DFT results

When Ni_Pt in cubic intermetallic Pt3In8Ga (Pm-3m) (substitution level 1/6) is calculated with LDA (remark: doubtful: it includes the strain energy of another functional's geometry), the substitution energy is 1.03 eV.

When Ge_C in hexagonal lanthanum cobalt copper carbide LaCo3CuC (P6/mmm) (substitution level 1/6) is calculated with PET-OMAD-S (machine-learned potential), the substitution energy is 1.22 eV.

We ran SevenNet-l3i5 (machine-learned potential) on Rh_Nb (12-fold site) in tetragonal niobium telluride Nb5Te4 (I4/m) (substitution level 1/15) (remark: doubtful) and found that its substitution energy is -0.11 eV.

When P substituting for Se (site 2 of 2) in Pb8SSe6Te (Cmmm) (1 in 12) is calculated with PBEsol, the substitution energy is 1.71 eV.

When Te_Br in tetragonal Br1 Cl5 Cs2 Ni1 (I4mm) (substitution level 1/4) is calculated with SevenNet-0 (machine-learned potential), the substitution energy is -3.07 eV.

When In_Zn (site 1 of 2) in orthorhombic zinc telluride ZnTe (Pmmn) (substitution level 1/12) is calculated with PBEsol, the substitution energy is 1.04 eV.

We ran SCAN+rVV10 on Cl_O in monoclinic NiC4N2H8O4 (C2/m) (substitution level 1/8) (remark: doubtful: it includes the strain energy of another functional's geometry) and found that its substitution energy is 3.09 eV.

When Ni substituting for Ag in LaYAgZn (F-43m) (1 in 8) is calculated with r2SCAN, the substitution energy is 0.12 eV.

When Co_Si in tetragonal zirconium silicide Zr2Si (I4/mcm) (substitution level 1/8) is calculated with BEEF-vdW, the substitution energy is 2.11 eV.

We ran PBEsol on Gd_U in cubic uranium silicide USi3 (Pm-3m) (substitution level 1/8) and found that its substitution energy is 0.27 eV.

When N substituting for O (4-fold site) in KLaTi2O6 (C2/m) (1 in 18) is calculated with r2SCAN, the substitution energy is 5.30 eV.

When Sn_Si in MgSiO3 post-perovskite (Cmcm) (substitution level 1/12) is calculated with LDA (remark: doubtful: it includes the strain energy of another functional's geometry), the substitution energy is 5.09 eV.

We ran PET-OMat-S (machine-learned potential) on Ga substituting for Zn in a sheet of ZnIn2Se4 (1 in 4) and found that its substitution energy is -0.52 eV.

We ran MS1 on Nb_Ti in orthorhombic titanium ruthenium silicide TiRuSi (Pnma) (substitution level 1/8) (remark: doubtful: it includes the strain energy of another functional's geometry) and found that its substitution energy is 0.59 eV.

When Ni_Cr in orthorhombic intermetallic CrPt5 (Amm2) (substitution level 1/6) is calculated with r2SCAN, the substitution energy is 0.96 eV.

When Nb_V in 1T-VSe2 (substitution level 1/9) is calculated with rVV10, the substitution energy is -0.37 eV.

When Sn_W in trirutile WV2O6 (substitution level 1/4) is calculated with r2SCAN, the substitution energy is 1.81 eV.

When Si substituting for Te in Cu2CdGeTe4 (I-42m) (1 in 16) is calculated with WC (remark: doubtful: it includes the strain energy of another functional's geometry), the substitution energy is 1.37 eV.

When I_Te (site 3 of 6) in monoclinic Bi1 In1 Sb2 Te6 (Cm) (substitution level 1/18) is calculated with r2SCAN+D3(BJ), the substitution energy is -0.04 eV.

When S_P (site 3 of 3) in orthorhombic As1 In7 P6 (Imm2) (substitution level 1/12) is calculated with HSE06 (remark: doubtful), the substitution energy is 0.42 eV.

When Ca_Sr in monoclinic strontium bismuth oxide SrBi2O4 (C2/m) (substitution level 1/4) is calculated with rVV10 (remark: doubtful: the cell isn't fully relaxed), the substitution energy is 0.09 eV.

We ran r2SCAN-L on Be_Cu in stannite Cu2HgSnTe4 (substitution level 1/8) (remark: doubtful: it includes the strain energy of another functional's geometry) and found that its substitution energy is 0.15 eV.

When P substituting for O (5-fold site) in perovskite YTiO3 (Pnma) (1 in 24) is calculated with MACE-MPA-0 (machine-learned potential), the substitution energy is 5.75 eV.

When Si_In in orthorhombic silver bismuth indium sulfide Ag2BiInS4 (Pmn21) (substitution level 1/4) is calculated with BEEF-vdW (remark: doubtful: it includes the strain energy of another functional's geometry), the substitution energy is 0.14 eV.

When Cl_S (next to 3 Ti) in trigonal titanium platinum sulfide TiPtS4 (P-3m1) (substitution level 1/16) is calculated with r2SCAN+D3(BJ), the substitution energy is -0.55 eV.

We ran mBEEF on Y_La (next to 3 As and 3 Se) in rhombohedral As4 La8 P1 Se3 (R-3m) (substitution level 1/16) (remark: doubtful: it includes the strain energy of another functional's geometry) and found that its substitution energy is 0.26 eV.

When Ti_Zr in antiferroelectric PbZrO3 (substitution level 1/8) is calculated with SevenNet-0 (machine-learned potential), the substitution energy is 0.86 eV.

We ran rVV10 on Se_S in trigonal Hf1 S2 Sn1 Te2 (P-3m1) (substitution level 1/8) and found that its substitution energy is 0.26 eV.

When P_Se (next to 3 Mo) in monoclinic Mo1 Nb1 S3 Se1 (Cm) (substitution level 1/6) is calculated with r2SCAN+rVV10, the substitution energy is 1.43 eV.

We ran r2SCAN on As substituting for Pt (site 2 of 2) in D022 VPt3 (I4/mmm) (1 in 24) and found that its substitution energy is 0.76 eV.

When Mn_Al (site 1 of 2) in D022 TiAl3 (I4/mmm) (substitution level 1/27) is calculated with HSE06, the substitution energy is 1.00 eV.

We ran LDA on Co_Zn (5-fold site) in orthorhombic intermetallic Sr2Au4AgZn3 (C222) (substitution level 1/9) (remark: doubtful: it includes the strain energy of another functional's geometry) and found that its substitution energy is 1.74 eV.